Computed values

formula; symmetry; functional; density of states within about 0.4 eV of the Fermi level [states/eV per atom]
W3Ta2MoB2P2; Pm; DFT-LDA; 0.475